First-principles data

| Formula | System | Functional | Remark | Result |
|---|---|---|---|---|
| adsorbed SiHCl on Ru(0001) | - | rev-vdW-DF2 | some starts fell apart, so it may be short-lived | net adsorbate charge (Bader partitioning of the electron density) 0.24 e; change in work function due to adsorption of one adsorbate per 1.02 nm² 0.02 eV; maximum harmonic vibrational wavenumber of the adsorbate 1745 cm⁻¹ |
| Y in place of Hf paired with a vacancy of O at the 180° domain wall on (110) in polar orthorhombic (Pca21) Hf0.5Zr0.5O2 | with the tetragonal pattern reversed and the polar layers in register, cations ordered in planes that alternate along c, charge +1, defect at (0, 0, 0) and (0.25, -0.25, -0.25) of the non-polar parent's cell, 3-fold O site, one defect per 74 Å² of wall | PBEsol on r²SCAN+rVV10 geometries | not checked against measurements; the defect changes its form as the wall passes; uncorrected for its images' field, which can attract the wall | absolute value of the defect energy difference between the two domains 0.097 eV |
| Zn/V co-substituted wurtzite AlN with cation-site fractions of 25% Zn and 12.5% V | stress-free, one quasi-random Al30Zn12V6N48 cell | HSE | the same calculation in r2SCAN+rVV10 missed its lab check | ion-clamped dielectric constant perpendicular to c 5.26; ε<sub>∞</sub>,∥ 5.69 |
| reduced-density amorphous InGaZnO<sub>4</sub> (ρ = 4.75 g cm⁻³) | O atom (bonded to 2 In, 1 Ga and 1 Zn; 3.13 Å from the defect) at an O vacancy (charge 0; the missing O was bonded to 3 In; nearest metals In at 1.7 Å, In at 1.9 Å, In at 2.0 Å, Zn at 3.1 Å and Zn at 3.4 Å) | r²SCAN | such values missed their lab check; a learned potential made the glass; the sign means little, as η is near 1 | C_Q(¹⁷O) 1.97 MHz; electric field gradient asymmetry parameter 0.93 |